Simulation summary

Within DFT (PBEsol), the band of the bend of OH bonded to Hf and Si (one mode per cell) at the reacting site before the step O-HfI3* + NH3 → O-HfI2(NH2)* + HI (earlier: HfI4 binds at O-H and loses I as HI) on α-cristobalite SiO2(101) with 4.9 single silanols per nm² (1.6 nm² cell) (remark: not checked against measurements; rough, from few k-points) is found to have an infrared intensity (per cell, summed over both in-plane directions) of 88 km/mol.